Computed values

Al₄TeSeS₂ (space group R3m, No. 160); rVV10; lowest optical phonon at the zone centre (negative if imaginary) 21.71 cm⁻¹
YNb₃Al₈ (space group R3m, No. 160); PBEsol; lowest optical phonon at the zone centre (negative if imaginary) 114.3 cm⁻¹; resistivity from phonons at 300 K (in the basal plane) 62.58 μΩ cm; resistivity from phonons at 300 K (along c) 80.20 μΩ cm; electron-phonon coupling constant λ 0.519; electrons' mean free path at 300 K 3.990 nm